We ran HSE06 on Ni2Cl5F3 (Cm) (lattice parameters set to Pd2Cl5F3 values) (remark: doubtful) and found that its calculated energy band gap is 1.3 eV.
When Al2GeSe (I-42d) is calculated with PBEsol, the lowest optical-branch frequency at the BZ center (negative for an imaginary mode) is 79.03 cm⁻¹.
We ran SG4 on CaBi2ZrO6 (calcium bismuth zirconium oxide) (R-3) and found that its orientationally averaged effective hole mass (harmonic average) is 1.422 m_e, its modulus of rigidity (Hill average) is 48.17 GPa, its VRH-averaged elastic modulus E is 121.4 GPa, its elastic constant C11 is 168.9 GPa and its elastic constant C12 is 75.42 GPa.
We ran rev-vdW-DF2 on HgGaCl (mercury gallium chloride) (P3m1) (remark: without LO-TO splitting) and found that its highest phonon wavenumber at q = 0 (without LO–TO splitting) is 139 cm⁻¹.
When TiPtZnIn intermetallic (F-43m) is calculated with PBEsol, the lowest optical-branch frequency at the BZ center (negative for an imaginary mode) is 99.27 cm⁻¹.
When Ba4MgSe5 (barium magnesium selenide) (R-3m) is calculated with HSE06, the calculated energy band gap is 2.6 eV.
When In6As5N (P31m) is calculated with r²SCAN, the lowest optical-branch frequency at the BZ center (negative for an imaginary mode) is 46.23 cm⁻¹.
We ran r2SCAN+D3(BJ) on ThOHBr (R-3m) (on the lattice of ThOHCl) and found that its average nearest-neighbor distance is 2.457 angstrom and its average Br-site bond length (7 nearest neighbors) is 3.036 angstrom.
When Ca4BiS2Br (I4/mmm) is calculated with PBEsol (remark: doubtful), the electron effective mass is 0.35 m_e.
When chalcopyrite AgInSe2 (I-42d) (+1% biaxial strain in the (110) plane) is calculated with AM05, the energy relative to the unstrained structure is 1.273 meV atom⁻¹ and the half-trace of the in-plane stress tensor (compression negative) is 0.763 GPa.
When In4BiSb3 (indium bismuth antimonide) (P-43m) is calculated with PET-OMAD-S (machine-learned potential), the modulus of rigidity (Hill average) is 19.95 GPa, the VRH-averaged elastic modulus E is 51.19 GPa, the max. Γ phonon freq. (computed cell) is 171.4 cm⁻¹, the energy of mixing ΔE_mix (reference states: InSb and InBi, both in space group F-43m) is 3.623 meV atom⁻¹, the VRH Poisson's ratio is 0.283 and the longitudinal sound velocity vl (polycrystalline) is 3.294 km s⁻¹.
We ran r²SCAN on Pb2HgSe2Te (P-3m1) (remark: without LO-TO splitting) and found that its highest phonon wavenumber at q = 0 (without LO–TO splitting) is 137 cm⁻¹.
When YMoN3 (yttrium molybdenum nitride) (Ama2) is calculated with r²SCAN (remark: without LO-TO splitting), the highest phonon wavenumber at q = 0 (without LO–TO splitting) is 930 cm⁻¹.
We ran SCAN on Ba2Ag2SeTeH2 (P4mm) and found that its orientationally averaged effective hole mass (harmonic average) is 0.696 m_e.
When Co4CuAgAl4 intermetallic (Pm) is calculated with PBEsol, the average bond length from Ag to its 12 closest atoms is 2.695 angstrom and the average bond length from Cu to its 12 closest atoms is 2.652 angstrom.
When Mg3ZnO4 (Pm) is calculated with r²SCAN, the lowest optical-branch frequency at the BZ center (negative for an imaginary mode) is 122.1 cm⁻¹, the mean high-frequency relative permittivity is 3.091 and the orientationally averaged refractive index in the long-wavelength limit is 1.758.